Calculated properties

gas-phase dissociative electron attachment e⁻ + CoCp(PF3) → Co(PF3) + Cp⁻; ωB97M-V//ωB97X-D3(BJ) (remark: not checked against measurements; spin-contaminated); thermodynamic threshold energy at 0 K 2.22 eV
gas-phase formation of W(CH3)5Cl and CH4 from W(CH3)6 and HCl by protonolysis; ωB97M-V//ωB97X-D3(BJ) (remark: this method missed its lab check on activation energies); enthalpic barrier at 298 K from infinitely separated reactants along the singlet reaction path 29.5 kJ/mol
formation of SiF3(NH2) and SiF3(OH) from SiF3(NHSiF3) and H2O in aqueous solution, 1 mol dm⁻³ in pure water, undissociated forms, no explicit solvent; ωB97M-V/C-PCM//B3LYP-D4 (remark: checked against only a few measurements); free-energy change ΔG from reactants to products at 25 °C -57.0 kJ/mol
Si(100)-(2×1) with a monolayer of hydrogen (one H on every dimerized Si), reaction Si-H* + GeBr4 → Si-GeBr3* + HBr (ligand exchange on a hydrogen-ended surface), A_cell = 1.18 nm²; HSE06-D3(BJ)//r2SCAN+rVV10 (remark: not checked against measurements); E_ads before reaction (negative = bound) -0.62 eV; energy of reaction ΔE_r (reactants and products both separated) -0.49 eV; relative energy of the adsorbed product state before desorption (separated reactants = 0) -0.72 eV; volatile by-product desorption energy 0.23 eV
H loss from SiHBr2* to give SiBr2* and H* on the Si-terminated (10-11) facet of hexagonal-phase MoSi2; rev-vdW-DF2 (remark: this method missed its lab check; the surface itself rearranges; a bond is so stretched that an adsorbate may be little more than its pieces; no saddle, as the path falls straight to the products); barrier along the proposed path, relative to the adsorbed reactant 0.13 eV
the gas-phase ligand exchange Sc(C2H5)Br2 + Zn(C2H5)2 → Sc(C2H5)2Br + Zn(C2H5)Br; PBE0-D3(BJ)//ωB97X-D3(BJ) (remark: not checked against measurements); ΔH_rxn at 298 K 47.5 kJ/mol
amorphous multicomponent oxide with In, Ga and Zn cations in a mole ratio of 1:3:6, H atom (of a hydroxyl; nearest O at 1.005 and 2.85 Å; its O has Ga at 1.89 Å (which has 4 O), Zn at 2.14 Å (5 O), In at 2.27 Å (5 O); H at 1.286 Å) at two interstitial H from a split H2 (charge 0; as one H on metal and a hydroxyl; the metals nearest to either H are Zn at 1.7 Å, Zn at 1.8 Å, Ga at 2.3 Å, Zn at 2.5 Å and In at 2.7 Å); LAK on r2SCAN geometries (remark: such values missed their lab check, which had only other elements; a learned potential made the glass); electric quadrupole coupling constant C_Q of the ²H nucleus 0.192 MHz; electric field gradient asymmetry parameter 0.06
gaseous Ta(SH)2, name: bis(sulfanyl)tantalum; G0W0@ωB97X-D3(BJ)//ωB97X-D3(BJ) (remark: not checked against measurements; a ground state's spin is unsure); electron binding energy of occupied level 1, numbered downward from the highest with degenerate levels taken together 7.2 eV; electron binding energy of occupied level 2, numbered downward from the highest with degenerate levels taken together 7.8 eV; electron binding energy of occupied level 3, numbered downward from the highest with degenerate levels taken together 7.8 eV; electron binding energy of occupied level 4, numbered downward from the highest with degenerate levels taken together 10.3 eV; electron binding energy of occupied level 5, numbered downward from the highest with degenerate levels taken together 10.7 eV; electron binding energy of occupied level 6, numbered downward from the highest with degenerate levels taken together 10.8 eV
fluorinated m-ZrO2(-111), F areal density 18.0 × 10¹⁴ cm⁻², reaction Zr(CF3COO)4* → Zr vacancy + Zr(CF3COO)4(g) at a top Zr atom (originally bonded to 6 F; already out on the surface, 6.4 Å from its lattice site), rebuilt surface, 1.33 nm² simulation cell; r2SCAN+rVV10 (remark: not checked against measurements; crowded by its periodic images; includes a rearrangement of the surface; the surface has many rebuilt forms, and lower ones may exist; the surface is metastable, as it has a lower form); desorption energy (E_des) of the etch product 4.81 eV
wurtzite GaN co-doped with Li (12.5% of cation sites) and Ta (12.5% of cation sites), zero stress, single Ga36Li6Ta6N48 SQS, homogeneous polarization switching via the nonpolar h-BN-like phase; DFT (LDA) (remark: not checked against measurements); energy barrier for polarization reversal 201.2 meV per formula unit; reaction energy of polarization switching, E_final − E_initial, without dopant rearrangement -14.4 meV per formula unit; spontaneous polarisation along c, taken as half the switched charge 117.7 μC cm⁻²
non-crystalline Ga-Zn oxide of metal composition Ga:Zn = 2:1, O atom (bonded to 1 Ga and 2 Zn; 3.91 Å from the defect) at interstitial H (charge +1; as a hydroxyl; nearest metals Ga at 2.3 Å, Ga at 2.6 Å, Ga at 2.7 Å, Ga at 3.1 Å and Ga at 3.3 Å); LAK on r2SCAN geometries (remark: such values missed their lab check; a learned potential made the glass; includes a lasting rearrangement of the glass); C_Q(¹⁷O) 3.59 MHz
AlN, Ga substituting for Al next to Li substituting for Al, charge +1, spin 3/2, about Cs symmetry, nucleus: N with 3 Al at 1.87 Å and 1 Li at 2.01 Å, 3.28 Å from the atom with the most spin; r2SCAN on HSE06 geometries (remark: in a test radical the isotropic part was over 25% off the all-electron value); ¹⁴N Fermi contact hyperfine constant 7.58 MHz; ¹⁴N anisotropic hyperfine constant b (A∥ = a + 2b) 4.03 MHz